Calculated properties

Co₃V (P6₃/mmc, #194); r2SCAN with spin–orbit coupling; magnetic anisotropy constant: -0.29 MJ/m³; magnetic anisotropy energy: -0.019 meV per magnetic atom
Co₂FeHf₄ (R3̄m, #166); r2SCAN with spin–orbit coupling; magnetic anisotropy constant: 0.16 MJ/m³; magnetic anisotropy energy: 0.040 meV per magnetic atom
matlockite-type europium(II) fluoride bromide; r2SCAN with spin–orbit coupling; magnetic anisotropy constant: 0.55 MJ/m³; magnetic anisotropy energy: 0.22 meV per magnetic atom
ZrMn2Ni9 (P4/mmm); r2SCAN with spin–orbit coupling; magnetic anisotropy constant: -0.16 MJ/m³; magnetic anisotropy energy: -0.024 meV per magnetic atom
Co₂FePt₃ (Cmmm, #65); r2SCAN with spin–orbit coupling; magnetic anisotropy constant: 1.88 MJ/m³; magnetic anisotropy energy: 0.32 meV per magnetic atom; magnetic anisotropy field: 3.8 T; magnetic hardness parameter: 1.25; bound on the energy product: 302 kJ/m³
Co₆Si₄Y (P6̄m2, #187); r2SCAN with spin–orbit coupling; magnetic anisotropy constant: -0.15 MJ/m³; magnetic anisotropy energy: -0.042 meV per magnetic atom
Co₆Hf₅Zr (Immm, #71); r2SCAN with spin–orbit coupling; magnetic anisotropy constant: 0.067 MJ/m³; magnetic anisotropy energy: 0.013 meV per magnetic atom
Cr₂Se₆Ti (C2/m, #12); r2SCAN with spin–orbit coupling; magnetic anisotropy constant: 0.071 MJ/m³; magnetic anisotropy energy: 0.043 meV per magnetic atom
CoNbNi (Cmcm, #63); r2SCAN with spin–orbit coupling; magnetic anisotropy constant: 0.38 MJ/m³; magnetic anisotropy energy: 0.092 meV per magnetic atom
Fe₂Rh₅Zn (I4/mmm, #139); r2SCAN with spin–orbit coupling; magnetic anisotropy constant: 0.65 MJ/m³; magnetic anisotropy energy: 0.22 meV per magnetic atom
Cr3RhIr4 (I4/mmm); r2SCAN with spin–orbit coupling; magnetic anisotropy constant: -12.4 MJ/m³; magnetic anisotropy energy: -2.8 meV per magnetic atom
Fe₂Pd₈Te (C2/m, #12); r2SCAN with spin–orbit coupling; magnetic anisotropy constant: 0.023 MJ/m³; magnetic anisotropy energy: 0.012 meV per magnetic atom